Computed values

Q: What does LC-ωPBE-D3(BJ)/SMD//B3LYP-D4 give for wet-chemical oxidation of the Si-Si bond in the SiGe model cluster SiF3-Si(SiH3)(GeH3)2 by aqueous HO2⁻ (extra explicit H2O: 3, etchant: 1 mol/L, path: alternative to lowest found, mechanism: multistep oxidation) (remark: this method missed its lab check; rough, as a constrained structure stands in for a saddle)?
A: The Gibbs energy barrier at 25 °C (largest rise from the reactants or any minimum reached first) is 66.0 kJ/mol.